Within HSE06 on r²SCAN geometries, a Ga atom (bonded to 4 O; 3.12 Å from the defect) at interstitial H (charge +1; as a hydroxyl; nearest metals Ga at 2.5 Å, Ga at 2.5 Å, Ga at 2.8 Å, Ga at 2.8 Å and In at 3.0 Å) in a-In–Ga–Zn–O with cation ratio In:Ga:Zn = 1:4:1 (remark: such values missed their lab check; a learned potential made the glass) is found to have a ⁷¹Ga C_Q of 5.1 MHz. Within LAK on r²SCAN geometries, a Ga atom (bonded to 5 O; 2.87 Å from the defect) at interstitial H (charge +1; as a hydroxyl; nearest metals Ga at 2.4 Å, In at 2.6 Å, Ga at 2.7 Å, Ga at 2.9 Å and Ga at 3.0 Å) in amorphous In-Ga oxide (In:Ga = 1:5) (remark: such values missed their lab check; a learned potential made the glass) is found to have a ⁷¹Ga C_Q of 16.9 MHz. A Ga atom (bonded to 4 O; 3.97 Å from the defect) at an O vacancy with one H 2.6 Å away (charge -1; as H on metal; the missing O was bonded to 2 In and 1 Ga; the metals nearest to the vacant site are Ga at 1.6 Å, In at 1.9 Å, In at 2.0 Å, Ga at 3.6 Å and In at 3.7 Å) in non-crystalline In-Ga oxide of metal composition In:Ga = 1:1 was studied in r²SCAN (remark: such values missed their lab check; a learned potential made the glass; metals trap two of the electrons, and in HSE06 such forms are almost never as stable as charge +1), where its ⁷¹Ga C_Q equals -20.4 MHz and its quadrupole asymmetry parameter η equals 0.59. Within r²SCAN, a Ga atom (bonded to 4 O; 3.20 Å from the defect) at interstitial H (charge +1; as a hydroxyl; nearest metals Ga at 2.4 Å, Zn at 2.6 Å, Zn at 2.9 Å, Ga at 3.2 Å and Zn at 3.2 Å) in amorphous Ga-Zn oxide (Ga:Zn = 1:1) (remark: such values missed their lab check; a learned potential made the glass; includes a lasting rearrangement of the glass) is found to have a ⁷¹Ga C_Q of 17.2 MHz and a quadrupole asymmetry parameter η of 0.54. A Ga atom (neighbours O at 1.95, 1.95, 1.96 and 1.99 Å; H at 1.69 Å; nearest metal Ga at 2.67 Å; 1.69 Å from the defect) at an O vacancy with one H 2.0 Å away (charge -1; as H on metal; the missing O was bonded to 2 Ga and 2 Zn; the metals nearest to the vacant site are Ga at 1.5 Å, Zn at 1.6 Å, Ga at 2.0 Å, Zn at 2.7 Å and Zn at 2.8 Å) in non-crystalline Ga-Zn oxide of metal composition Ga:Zn = 2:1 was studied in LAK on r²SCAN geometries (remark: such values missed their lab check; a learned potential made the glass; metals trap two of the electrons), where its ⁷¹Ga C_Q equals 17.7 MHz and its quadrupole asymmetry parameter η equals 0.46. A Ga atom (bonded to 4 O; 2.75 Å from the defect) at interstitial H (charge +1; as a hydroxyl; nearest metals Ga at 2.6 Å, Ga at 2.6 Å, Ga at 2.7 Å, Ga at 3.1 Å and In at 3.3 Å) in non-crystalline In-Ga oxide of metal composition In:Ga = 1:2 was studied in HSE06 on r²SCAN geometries (remark: such values missed their lab check; a learned potential made the glass; includes a lasting rearrangement of the glass; the sign means little, as η is near 1), where its ⁷¹Ga C_Q equals -20.7 MHz. A Ga atom (bonded to 4 O; 3.88 Å from the defect) at interstitial H (charge +1; as a hydroxyl; nearest metals Ga at 2.3 Å, Zn at 2.4 Å, Zn at 2.8 Å, Ga at 3.0 Å and Ga at 3.3 Å) in non-crystalline Ga-Zn oxide of metal composition Ga:Zn = 5:1 was studied in LAK on r²SCAN geometries (remark: such values missed their lab check; a learned potential made the glass), where its ⁷¹Ga C_Q equals -25.4 MHz. A Ga atom (bonded to 4 O at 1.82 to 1.86 Å) in amorphous In-Ga-Zn oxide (In:Ga:Zn = 1:3:6) (defect-free, quenched sample 6) was studied in r²SCAN (remark: such values missed their lab check; a learned potential made the glass), where its ⁷¹Ga C_Q equals 14.4 MHz and its quadrupole asymmetry parameter η equals 0.22. A Ga atom (bonded to 4 O; 2.95 Å from the defect) (the higher in coupling of 2 such) at an O vacancy (charge +2; the missing O was bonded to 1 In and 2 Ga; nearest metals Ga at 1.7 Å, In at 2.3 Å, Ga at 2.9 Å, Ga at 3.0 Å and In at 3.5 Å) in amorphous In-Ga-Zn oxide (In:Ga:Zn = 3:2:1) was studied in LAK on r²SCAN geometries (remark: such values missed their lab check; a learned potential made the glass), where its ⁷¹Ga C_Q equals 20.0 MHz. A Ga atom (bonded to 4 O at 1.82 to 1.87 Å) in a-In–Ga–Zn–O with cation ratio In:Ga:Zn = 3:1:1 (no defects, quench #6) was studied in HSE06 on r²SCAN geometries (remark: such values missed their lab check; a learned potential made the glass), where its ⁷¹Ga C_Q equals 16.6 MHz. A Ga atom (with a share of the trapped electrons; neighbours O at 1.85, 1.88 and 1.89 Å; nearest metal Ga at 2.47 Å; 1.59 Å from the defect) at an O vacancy (charge 0; the missing O was bonded to 1 In and 2 Ga; nearest metals Ga at 1.6 Å, Ga at 1.6 Å, In at 2.9 Å, Ga at 3.1 Å and Zn at 3.1 Å) in a-In–Ga–Zn–O with cation ratio In:Ga:Zn = 1:2:1 was studied in LAK on r²SCAN geometries (remark: such values missed their lab check; a learned potential made the glass), where its ⁷¹Ga C_Q equals -16.4 MHz and its quadrupole asymmetry parameter η equals 0.18. A Ga atom (bonded to 4 O at 1.83 to 1.95 Å) in non-crystalline Ga-Zn oxide of metal composition Ga:Zn = 1:2 (no defects, quench #7) was studied in HSE06 on r²SCAN geometries (remark: such values missed their lab check; a learned potential made the glass; the sign means little, as η is near 1), where its ⁷¹Ga C_Q equals -12.9 MHz. Within r²SCAN, a Ga atom (bonded to 4 O; 3.00 Å from the defect) at an O vacancy (charge 0; the missing O was bonded to 2 In, 1 Ga and 1 Zn; nearest metals Ga at 1.6 Å, In at 1.9 Å, Zn at 2.3 Å, In at 2.7 Å and Ga at 3.0 Å) in a-In–Ga–Zn–O with cation ratio In:Ga:Zn = 1:1:2 (remark: such values missed their lab check; a learned potential made the glass; includes a lasting rearrangement of the glass) is found to have a ⁷¹Ga C_Q of 9.9 MHz and a quadrupole asymmetry parameter η of 0.89. Within HSE06 on r²SCAN geometries, a Ga atom (bonded to 4 O at 1.84 to 1.90 Å) (the higher in coupling of 2 such) in amorphous-phase Ga2O3 (no defects, quench #7) (remark: such values missed their lab check; a learned potential made the glass) is found to have a ⁷¹Ga C_Q of 13.9 MHz. Within r²SCAN, a Ga atom (bonded to 4 O; 3.77 Å from the defect) at an O vacancy (charge +2; the missing O was bonded to 2 Ga and 1 Zn; nearest metals Ga at 2.0 Å, Zn at 2.2 Å, Ga at 2.2 Å, Ga at 2.9 Å and Ga at 2.9 Å) in a-In–Ga–Zn–O with cation ratio In:Ga:Zn = 1:3:2 (remark: such values missed their lab check; a learned potential made the glass) is found to have a ⁷¹Ga C_Q of 21.7 MHz and a quadrupole asymmetry parameter η of 0.31. Within r²SCAN, a Ga atom (bonded to 5 O; 3.09 Å from the defect) at an O vacancy with one H 4.2 Å away (charge -1; as H on metal; the missing O was bonded to 2 In and 1 Zn; the metals nearest to the vacant site are In at 1.6 Å, In at 1.8 Å, Zn at 2.2 Å, Zn at 2.6 Å and In at 3.4 Å) in reduced-density amorphous InGaZnO4 (ρ = 5.24 g cm⁻³) (remark: such values missed their lab check; a learned potential made the glass; metals trap two of the electrons, and in HSE06 such forms are almost never as stable as charge +1) is found to have a ⁷¹Ga C_Q of 12.4 MHz and a quadrupole asymmetry parameter η of 0.80. Within r²SCAN, a Ga atom (bonded to 5 O; to 4 O without the defect; 2.50 Å from the defect) at interstitial H (charge +1; as a hydroxyl; nearest metals Ga at 2.3 Å, Ga at 2.5 Å, Ga at 2.5 Å, Ga at 2.9 Å and Zn at 3.0 Å) in a-In–Ga–Zn–O with cation ratio In:Ga:Zn = 2:3:1 (remark: such values missed their lab check; a learned potential made the glass; includes a lasting rearrangement of the glass) is found to have a ⁷¹Ga C_Q of -5.4 MHz and a quadrupole asymmetry parameter η of 0.86. Within r²SCAN, a Ga atom (bonded to 4 O; 2.75 Å from the defect) at an O vacancy holding two H (charge 0; as two H on metals; the missing O was bonded to 3 In and 1 Zn; nearest metals In at 2.0 Å, In at 2.1 Å, Zn at 2.5 Å, In at 2.6 Å and Zn at 3.2 Å) in a-In–Ga–Zn–O with cation ratio In:Ga:Zn = 2:1:3 (remark: such values missed their lab check; a learned potential made the glass) is found to have a ⁷¹Ga C_Q of 17.3 MHz and a quadrupole asymmetry parameter η of 0.40. Within r²SCAN, a Ga atom (bonded to 5 O at 1.85 to 2.03 Å) in non-crystalline In-Ga oxide of metal composition In:Ga = 2:1 (no defects, quench #6) (remark: such values missed their lab check; a learned potential made the glass) is found to have a ⁷¹Ga C_Q of 9.8 MHz and a quadrupole asymmetry parameter η of 0.07. A Ga atom (bonded to 4 O; 3.52 Å from the defect) at interstitial H (charge -1; as H on metal; nearest metals Ga at 1.7 Å, In at 1.8 Å, Zn at 3.0 Å, In at 3.0 Å and Zn at 3.1 Å) in a-In–Ga–Zn–O with cation ratio In:Ga:Zn = 2:1:2 was studied in LAK on r²SCAN geometries (remark: such values missed their lab check; a learned potential made the glass; usually not the lowest form at this charge; includes a lasting rearrangement of the glass), where its ⁷¹Ga C_Q equals -13.3 MHz. A Ga atom (neighbours O at 1.95, 1.96, 1.97, 2.11 and 2.13 Å; H at 1.61 Å; nearest metal Zn at 2.77 Å; 1.61 Å from the defect) at interstitial H (charge -1; as H on metal; nearest metals Ga at 1.6 Å, In at 2.6 Å, Ga at 2.7 Å, Zn at 2.7 Å and Ga at 2.8 Å) in amorphous In-Ga-Zn oxide (In:Ga:Zn = 2:1:1) was studied in r²SCAN (remark: such values missed their lab check; a learned potential made the glass; usually not the lowest form at this charge), where its ⁷¹Ga C_Q equals -25.8 MHz and its quadrupole asymmetry parameter η equals 0.25.